Calculated properties

DFT (PBE) run on tantalum hemicarbide (space group Fd-3m), (001)-oriented surface, thickness t = 8.8 Å finished: N(E) within ~0.2 eV of EF = 0.679 states/eV per atom
DFT (PBEsol) run on L10 CuNi, Pd_Ni center, on 1 of 16 sublattice sites (remark: doubtful) finished: N(E) within ~0.4 eV of EF = 1.105 states/eV per atom
DFT (PBEsol) run on iridium oxide (space group P4_2/mnm), (001)-oriented surface, thickness t = 4.7 Å finished: specific surface energy = 3.0 J m-2
hybrid DFT (HSE06) run on InO3Sc (space group R3c), (11-20)-oriented surface, thickness t = 10.9 Å finished: E_vac − E_VBM = 7.5 eV